Simulation summary

With PBE, we obtain for TiNbSiGe (#47) (ε = +3% along [001], all other strain components zero) a density of states within about 0.2 eV of the Fermi level of 0.577 states/eV per atom.
With PBEsol, we obtain for ZrGeSiO₆ (#3) (at 5 gigapascals) (remark: doubtful) a hole mass (harmonic mean over directions) of 2.644 m_e.
With PBEsol, we obtain for Ga2AlSb3 (Imm2) a volume of 28.8 Å³/atom.
With LDA, we obtain for Cs2ScTlCl6 (Fm-3m) (+1.6% biaxial strain in the (001) plane) a calculated smallest direct gap of 3.175 eV.
With Stillinger-Weber (force field), we obtain for CdZnSeTe (#25) ((001) plane strained biaxially by -1%) (remark: without LO-TO splitting) a highest zone-center phonon frequency of 306 cm-1.
Calculations on a 2D sheet of MoReSe₄ (uniaxial Δa/a_0 = +2.25%, with a the shortest lattice vector) with r2SCAN yield a work function of 4.39 eV.
Calculations on ordered Hf₀.₂₅Zr₀.₇₅O₂ (#38) ((010) plane strained biaxially by +3%) with PBE0@PBE yield a calculated band gap of 6.83 eV.
Calculations on ordered Hf₀.₅Zr₀.₅S₂ (#2) with PBEsol (remark: doubtful: it includes the strain energy of another functional's geometry) yield an energy relative to the C2/m order with 33% unlike pairs of 0.194 meV/atom.
With PET-MAD-S 1.6 (machine-learned potential), we obtain for Ti2CoAl3 (P4mm) (remark: doubtful: it relaxed to a cell whose proportions differ from the given one's by over 8%) a volume of 14.6 Å³/atom.
With PBEsol, we obtain for AgYSe2 (P3m1) a hole mass (harmonic mean over directions) of 0.457 m_e.
Calculations on PtSeTe (#156) (at 1.5 gigapascals) with r²SCAN+rVV10 (remark: without LO-TO splitting) yield a highest zone-center phonon frequency of 195 cm-1.
Calculations on Hf3Zr2O10 (R-3m) (+4.5% biaxial strain in the (10-10) plane) with PBEsol yield a volume of 11.1 Å³/atom.
With r2SCAN, we obtain for δ-Al₃Ni₂ (remark: doubtful: it includes the strain energy of another functional's geometry) a formation energy of -0.64 eV/atom. As measured, it has a formation enthalpy of -282.4 kJ/mol (hexagonal, 298 K).
With HSE06, we obtain for Pb₃Ti₂SnO₉ (#8) a calculated smallest direct gap of 3.972 eV.
With r2SCAN, we obtain for ordered HgS₀.₆Te₀.₄ (#160) a lowest optical phonon at the zone centre (negative if imaginary) of 11.69 cm⁻¹.
With MACE-MPA-0 (machine-learned potential), we obtain for TiMoCu (#216) a lowest optical phonon at the zone centre (negative if imaginary) of 140.7 cm⁻¹.
Calculations on AlNO₄ (#154) with PBE+D3(BJ) (remark: doubtful) yield a hole mass (harmonic mean over directions) of 6.589 m_e.
Calculations on ordered In₀.₃₇₅Ga₀.₆₂₅N (#6) (+1.5% equibiaxial strain in (001), other strain components zero) with GFN1-xTB (tight binding) yield an energy relative to the unstrained cell of 4.279 meV/atom and a mean in-plane stress, positive in tension of 3.052 GPa.
With PET-OMat-S (machine-learned potential), we obtain for CoPd (#166) a formation energy of 0.10 eV/atom.
Calculations on Cd2Sc2InGaO8 (C2/m) (-2% biaxial strain in the (010) plane) with HSEsol yield a calculated band gap of 3.20 eV.
With PBE+D3(BJ), we obtain for NbCl5 (I4/m) a calculated band gap of 1.71 eV. Experimentally, NbCl5 (C2/m) has a band gap of 2.7 eV.
Calculations on KEuHfWO₆ (#216) (at 6 gigapascals) with PBEsol yield a lattice constant a of 7.944 Å, a density of 8.605 g/cm³, a mean distance to the nearest neighbour of 2.118 Å, a shortest distance from Hf to its first shell of neighbours of 2.040 Å, a longest distance from Hf to its first shell of neighbours of 2.040 Å and a change in volume of -2.895 %.
With PBE+D3(BJ), we obtain for bismuth sulphide (Bi₂S₃) (#166) a lattice constant a of 4.011 Å, a lattice constant c of 27.35 Å, a density of 6.719 g/cm³, a mean distance to the nearest neighbour of 2.777 Å, a shortest distance from S to its first shell of neighbours of 2.730 Å and a longest distance from S to its first shell of neighbours of 2.965 Å. Experimentally, Bi2S3 (bismuthinite, Pnma) has a density of 6.781 g/cm³ (native mineral, specific gravity).
With r2SCAN, we obtain for a 2D sheet of ScTeCl (+2.4% in-plane uniaxial strain perpendicular to the shortest lattice vector) an ionization energy of 7.27 eV.
With GFN1-xTB (tight binding), we obtain for SnSi₆C₇ (#160) (ε_[0001] = +2.4%, uniaxial) a calculated band gap of 1.90 eV.
Calculations on AlInGa₂O₆ (#146) with MACE-MPA-0 (machine-learned potential) yield a bulk modulus of 186 GPa.
Calculations on Ge₂ZrSnO₆ (#160) with PET-MAD-S 1.6 (machine-learned potential) yield a volume of 14.0 Å³/atom.
With rev-vdW-DF2, we obtain for W2S3Se (P-3m1) a formation energy of -0.87 eV/atom.
With rev-vdW-DF2, we obtain for MnVNP (#9) ((001) plane strained biaxially by -0.8%) (remark: doubtful: the average over energy may be far from the value at the Fermi level itself, and can even change the other way) a density of states within about 0.4 eV of the Fermi level of 0.777 states/eV per atom.
With vdW-DF-cx, we obtain for CuBaH₃ (#221) a volume of 11.8 Å³/atom.
Calculations on NiCu₂ (#71) with PET-OMat-S (machine-learned potential) yield a volume of 11.4 Å³/atom.
Calculations on AuFeSe₂ (#38) with PBEsol (remark: doubtful) yield a formation energy of 0.16 eV/atom.